NaGe (space group P4/mmm) by r2SCAN => total magnetic moment per atom 0.00 μ_B/atom
Cs$_2$Li$_5$P$_2$ (space group P-3m1) by r2SCAN => total magnetic moment per atom 0.00 μ_B/atom
LiSrN (space group Pnma) by r2SCAN => total magnetic moment per atom 0.00 μ_B/atom
Cs$_2$NaTaO$_4$ (space group P2$_1$/m) by r2SCAN => total magnetic moment per atom 0.00 μ_B/atom
SrPuCl$_4$ (space group C2/c) by r2SCAN+rVV10 (remark: the magnetic order is undecided) => total magnetic moment per atom 1.00 μ_B/atom
CsPbCl$_2$F (space group Amm2) by r2SCAN+rVV10 => total magnetic moment per atom 0.00 μ_B/atom
SrCuSeF (space group P4/nmm) by HSE06 => total magnetic moment per atom 0.00 μ_B/atom
LiCaYIr$_3$ (space group R3m) by r2SCAN (remark: the magnetic order is undecided) => total magnetic moment per atom 0.14 μ_B/atom
CaZnAsH (space group P3m1) by r2SCAN => total magnetic moment per atom 0.00 μ_B/atom
LiRh$_6$B$_4$ (space group P-6m2) by r2SCAN => total magnetic moment per atom 0.00 μ_B/atom
SrCu$_3$Si (space group P4/nmm) by r2SCAN => total magnetic moment per atom 0.00 μ_B/atom
KBa$_2$Cu$_3$P$_3$ (space group P-6m2) by PBEsol => total magnetic moment per atom 0.00 μ_B/atom
Ca$_3$Ni$_2$ (space group I4/mmm) by r2SCAN => total magnetic moment per atom 0.00 μ_B/atom
TiVOs$_2$ (space group Fm-3m) by PBE => total magnetic moment per atom 0.00 μ_B/atom
Ca$_5$Ti$_2$Sb$_6$ (space group Pbam) by r2SCAN => total magnetic moment per atom 0.00 μ_B/atom
ZrSn2S6 (space group P-3m1) by r2SCAN => total magnetic moment per atom 0.00 μ_B/atom